crystal  symmetry  system  experiment  theory  remark  result
amorphous mixed oxide of indium, gallium and zinc in the atomic proportions 2:1:1  -  In atom (with a share of the trapped electrons; neighbours O at 2.13, 2.22, 2.26 and 2.29 Å; nearest metal In at 2.87 Å; 1.71 Å from the defect) at an O vacancy (charge 0; the missing O was bonded to 3 In; nearest metals In at 1.7 Å, In at 1.9 Å, In at 2.3 Å, In at 3.1 Å and Ga at 3.3 Å)  -  r2SCAN ΔSCF  not checked against measurements; a learned potential made the glass  In 3d core-level shift (CLS) from the mean In binding energy in the pristine film -0.39 eV
Ti-alloyed polar Pca2₁ HfO2 with Ti on 6.25% of cation sites  -  (111) film at +3% biaxial strain, one quasi-random Hf30Ti2O64 cell, lowest unconstrained path found for polarization reversal in 32 formula units  -  HSE06 on r2SCAN+rVV10 geometries  the saddle is unconfirmed  calculated bandgap (at the transition state) 5.13 eV
amorphous SiO2  -  one HCl molecule, at one cell's lowest site, centred 3.31 Å from the nearest atom of the undisturbed glass, closest contact H to O 2.06 Å  -  r2SCAN on r2SCAN+rVV10 geometries  not checked against measurements; a learned potential made the glass  energy of solution from the gas phase (negative if energetically favourable) -0.23 eV
a free-standing (110) film of 8 cation layers cut from monoclinic (P21/c) ZrO2  -  with 1 H2O taken up on each face per 39 Å² cell  -  r2SCAN+rVV10  not checked against measurements  mean cation q_Bader (cation layer 1 from the surface, two-face average) 2.63 e; mean cation q_Bader (cation layer 2 from the surface, two-face average) 2.67 e; mean cation q_Bader (cation layer 3 from the surface, two-face average) 2.67 e; mean cation q_Bader (cation layer 4 from the surface, two-face average) 2.67 e
gaseous WO2Cl⁻  -  singlet, anion of: chlorodioxotungsten  -  ωB97X-D3(BJ)  -  zero point energy (ZPE) 0.179 eV
CoSi  P2_13  (110) face, outer planes as cut: Si/CoSi/Co/Co at depths of 0.0/0.6/1.2/1.5 Å  CoSi (P213): work function 4.87 eV (polycrystal)  optB88-vdW//rev-vdW-DF2  not checked against measurements  vacuum work function 5.16 eV
bare TiN(100) surface  -  reaction SiMe2(nBu)(NMe2) → C8H20NSi* + H* (by C-H scission, on the surface's metal atoms; SiMe2(nBu)(NMe2) = butyl(dimethylamino)dimethylsilane), 1.16 nm² cell  -  r2SCAN+rVV10  not checked against measurements  E(adsorbed products) − E(separated reactants) -1.37 eV
InGaZnO4 (amorphous, low density, 5.24 g/cm³)  -  O atom (bonded to 1 In, 2 Ga and 1 Zn at 1.83 to 2.65 Å), defect-free, quenched sample 8  -  r²SCAN  such values missed their lab check; a learned potential made the glass  C_Q(¹⁷O) -3.30 MHz; EFG asymmetry parameter η 0.79
initially bare GaN(10-10), after replacing 3.0 N per nm² by 3 Cl each  -  0.99 nm² cell  -  r2SCAN+rVV10  a rebuilt layer, which a real surface needn't reach  E_vac(modified) − E_vac(unmodified), each relative to the potential deep in the slab 1.01 eV
gas-phase dissociative ionization e⁻ + SnCl2(SMe2) → SnCl2 + Me2S⁺ + 2 e⁻  -  -  -  r2SCAN-D4//ωB97X-D3(BJ)  not checked against measurements  thermochemical threshold at 0 K 9.29 eV
rock-salt TiC  -  Si_{C} center  -  RPBE  not checked against measurements  relaxation volume 11.5 Å³; dE_f/dε for biaxial strain in the (001) plane, tension positive -258 meV/%; strain derivative of the defect formation energy under uniaxial tension along [100] -103 meV/%
substitutional Cu on the N site (Cu_N) in freestanding monolayer h-BN  -  -  -  r2SCAN+rVV10  -  stable charge state at midgap Fermi level 0.00 e
*CH2NCH2 → *CH2N + *CH2 on the Si-terminated (111) facet of NiSi2  -  -  -  r2SCAN+rVV10//rev-vdW-DF2  not checked against measurements  reaction energy with each species adsorbed separately 0.47 eV
gas-phase dissociation WO2Me⁺ → W(O)Me⁺ + O  -  -  -  ωB97M-V//ωB97X-D3(BJ)  not checked against measurements  dissociation energy (T = 0 K) 6.17 eV
diamond cubic Si  Fd-3m  Ni_{Si} center, charge -1, spin 1/2, about Cs symmetry, nucleus: Si with 4 Si at 2.35 to 2.40 Å, 3.64 Å from the atom with the most spin, mean of 4 alike  -  DD-PBE0 on HSE06 geometries  not the lowest state that a search found; the ground state is unsure  atomic spin population (Voronoi partitioning) 0.019 electrons
one Ru atom on a free-standing octahedral (1T) PtSe2 monolayer missing one Se atom from its upper face  -  -  -  r2SCAN+rVV10  this method missed its lab check; the top is a crossing of two electronic states  ETS (through-sheet penetration, free atom = 0) -2.33 eV; saddle-point energy for Ru permeation through the sheet, relative to bulk Ru 4.35 eV; energy at the through-sheet saddle point with respect to an adatom on the defect-free sheet 0.70 eV